Simulation summary

We ran r²SCAN on Zr$_{2}$S (P$\bar{3}$m1, no. 164) and found that its DOS within ~0.2 eV of E$_{F}$ is 0.351 states/eV per atom, its average v$_{F}$ is 3.858 10⁵ m/s, its isotropically averaged Drude plasma energy is 3.049 eV, its unscreened plasma energy in the basal plane is 2.571 eV, its intraband plasma energy for polarisation parallel to the c axis is 3.831 eV and its direction-averaged ρλ is 27.61 10⁻¹⁶ Ω m².

We ran GGA-PBEsol on LaNi2P2 (I4/mmm) (+2% biaxial strain in the (001) plane) and found that its DOS within ~0.2 eV of E$_{F}$ is 0.389 states/eV per atom, its isotropically averaged Drude plasma energy is 4.153 eV, its unscreened plasma energy in the basal plane is 3.953 eV, its intraband plasma energy for polarisation parallel to the c axis is 4.526 eV, its direction-averaged ρλ is 14.59 10⁻¹⁶ Ω m² and its ρλ figure of merit for basal-plane transport is 16.15 10⁻¹⁶ Ω m².

We ran HSE on GaLiNa$_{2}$I$_{4}$ (I4/mmm, no. 139) and found that its calculated energy gap is 2.59 eV.

When MoNbTa$_{2}$P$_{4}$ (P3m1, no. 156) is calculated with r²SCAN, the a is 3.303 angstrom, the lattice parameter c is 13.11 angstrom, the crystallographic density D$_{x}$ is 9.043 g/cc and the mean NN distance is 2.507 angstrom.

We ran PBEsol+U on zinc metavanadate (ZnV$_{2}$O$_{6}$) (Amm2, no. 38) (at 8 GPa) and found that its direction-averaged optical dielectric constant is 4.000 and its isotropically averaged refractive index n(λ → ∞) is 2.000.

We ran r2SCAN+D3(BJ) on Sr$_{2}$SCl$_{2}$ (P$\bar{3}$m1, no. 164) (remark: doubtful: two programs disagree under rev-vdW-DF2) and found that its lattice parameter c is 8.270 angstrom.

We ran HSE on Al$_{3}$InP$_{2}$Sb$_{2}$ (R3m, no. 160) (+0.5% biaxial strain in the (0001) plane) and found that its wavenumber of the lowest-lying optical phonon at the Brillouin zone centre (negative if imaginary) is 45.95 cm-1.

When YCa$_{2}$S$_{3}$ (P$\bar{3}$m1, no. 164) (+3% uniaxial strain along [0001], other dimensions held) is calculated with r2SCAN+D3(BJ), the DOS within ~0.2 eV of E$_{F}$ is 0.217 states/eV per atom, the strain-induced change in total energy is 7.619 meV atom⁻¹ and the σ$_{uniaxial}$ (tensile > 0) is 3.675 GPa.